DFT results

Formula & Symmetry & Case & Functional & Density of states at the Fermi level [states/(eV atom)] & Energy above the perfect crystal [eV/atom] \\
\hline
Mo3Si & Pm-3n & antisite disorder, long-range order parameter 0.89, where 1 is ordered and 0 random & DFT (PBEsol) & 0.52 & 0.071 \\